{"formula": "InGaZnO4 in a low-density amorphous state at 5.24 g/cm³", "case": "In atom (bonded to 5 O; 3.69 Å from the defect) at interstitial H (charge +1; as a hydroxyl; nearest metals In at 2.6 Å, In at 2.7 Å, In at 2.7 Å, Zn at 2.7 Å and Zn at 3.6 Å)", "xc": "DFT-r2SCAN", "remark": "such values missed their lab check, which had only other elements; a learned potential made the glass", "¹¹⁵In NMR quadrupolar coupling parameter C_Q [MHz]": 325, "electric-field-gradient (EFG) asymmetry η": 0.47}